## NbGa2 (Cmmm)
r2SCAN results
atomic volume: 16.1 Å3/atom

## SrSmInSeS3 (Pnma)
derived from HSE06, and from the study of doping limits (r²SCAN+rVV10, against HSE06's band edges) results
Fermi energy range ΔE_F between the two doping limits: 0.55 eV

## In8Ga3N11 (Cmc21)
r2SCAN results
hydrogenic donor ionization energy E_D: 5.8 meV
a_B* of a hydrogen-like donor: 97.4 Å
ε_static (point-charge screening): 12.8

## cubic double perovskite barium magnesium tungstate
r²SCAN, of the electrons alone, at long wavelengths results
real part of the refractive index: 2.056
refractive index anisotropy (Δn): 0.000